DFT results

At the PBE0-D3(BJ) on r2SCAN+rVV10 geometries level, the reaction Zr-O + H2O → Zr-OH + H-O of one molecule with one Zr-O bond in vitreous Zr2Al2O7 (single typical site, bond length 2.28 Å, first shell of target Zr: 8 O, of leaving O: 2 Al and 2 Zr, angles to the bond at O: 99°, 102°, 135°) (remark: a learned potential made the glass; the highest of 2 saddles; the attacked bond doesn't fully break; a higher saddle may lie on the way) shows a computed gap of the cell at Γ (at the transition state) of 5.88 eV. At the PBE0-D3(BJ) on r2SCAN+rVV10 geometries level, the reaction Si-C + HBr → Si-Br + H-C of one molecule with one Si-C bond in hydrogenated amorphous silicon carbonitride (a-SiCN:H, 39 at.% H, Si36N22C28H54 cell) (one bond chosen as representative, 1.89 Å long, coordination 3 N + 1 C at the attacked Si and 2 H + 2 Si at the leaving C, angles to the bond at that C 107°, 110°, 115°) (remark: the glass is a bond-switching model; the molecule splits at another bond first) shows a computed gap of the cell at Γ (in the product) of 5.13 eV. According to PBE0-D3(BJ) on r2SCAN+rVV10 geometries, the reaction Si-H + H2 → Si-H + H2 of one molecule with one Si-H bond in hydrogenated amorphous silicon nitride (SiN:H) with 20% H (modelled as Si44N62H26) (at one 1.47 Å bond picked as typical, with the attacked Si bonded to 1 H and 3 N, and the leaving H to 1 Si) (remark: the glass is a bond-switching model) has a computed gap of the cell at Γ (before the molecule comes) of 6.01 eV, a computed gap of the cell at Γ (with the molecule beside it, before it reacts) of 6.06 eV, a computed gap of the cell at Γ (at the transition state) of 5.58 eV and a computed gap of the cell at Γ (in the product) of 6.01 eV. At the PBE0-D3(BJ) on r2SCAN+rVV10 geometries level, the reaction Si-O + H2O → Si-OH + H-O of one molecule with one Si-O bond in organosilicate glass (SiCOH) with one methyl group to three Si (modelled as Si30C10O55H30) (at one 1.6 Å bond picked as typical, with the attacked Si bonded to 4 O, and the leaving O to 2 Si at an angle of 145° to the bond) (remark: the glass is a bond-switching model) shows a computed gap of the cell at Γ (before the molecule comes) of 7.95 eV, a computed gap of the cell at Γ (with the molecule beside it, before it reacts) of 7.70 eV, a computed gap of the cell at Γ (at the transition state) of 7.73 eV and a computed gap of the cell at Γ (in the product) of 7.72 eV. At the r2SCAN+rVV10 level, the reaction Si-O + H2O → Si-OH + H-O of one molecule with one Si-O bond in borophosphosilicate glass (Si28B6P4O75, B:P:Si = 3:2:14) (attack on Si bonded to 4 O, cleaving one typical 1.62 Å bond to O that bridges 2 Si at 143°) (remark: the glass is a bond-switching model) shows a computed gap of the cell at Γ (before the molecule comes) of 5.71 eV, a computed gap of the cell at Γ (with the molecule beside it, before it reacts) of 5.74 eV, a computed gap of the cell at Γ (at the transition state) of 5.66 eV and a computed gap of the cell at Γ (in the product) of 5.69 eV. At the PBE0-D3(BJ) on r2SCAN+rVV10 geometries level, the reaction Si-O + HF → Si-F + H-O of one molecule with one Si-O bond in amorphous SiO_x (x = 1.75) in a supercell of composition Si40O70 (attack on Si bonded to 4 O, cleaving one typical 1.62 Å bond to O that bridges 2 Si at 125°) (remark: the glass is a bond-switching model) shows a computed gap of the cell at Γ (before the molecule comes) of 6.75 eV and a computed gap of the cell at Γ (with the molecule beside it, before it reacts) of 6.73 eV. At the PBE0-D3(BJ) on r2SCAN+rVV10 geometries level, the reaction Ga-O + H2O → Ga-OH + H-O of one molecule with one Ga-O bond in vitreous Ga2O3 (for one 1.93 Å Ga–O bond chosen for its low-energy transition state, attacked Ga coordinated by 4 O, leaving O by 3 Ga, Ga–O–Ga angles 93° and 137° to that bond) (remark: a learned potential made the glass; the molecule falls apart with no barrier) shows a computed gap of the cell at Γ (in the product) of 4.43 eV. At the r2SCAN+rVV10 level, the reaction Si-O + H2 → Si-H + H-O of one molecule with one Si-O bond in vitreous Si2N2O (cleavage of one 1.68 Å bond chosen for a low-lying product, between an attacked Si bonded to 3 O and 1 N and a leaving O bridging 2 Si at an angle of 89°) (remark: a learned potential made the glass) shows a computed gap of the cell at Γ (before the molecule comes) of 3.21 eV, a computed gap of the cell at Γ (with the molecule beside it, before it reacts) of 3.26 eV, a computed gap of the cell at Γ (at the transition state) of 3.26 eV and a computed gap of the cell at Γ (in the product) of 3.24 eV.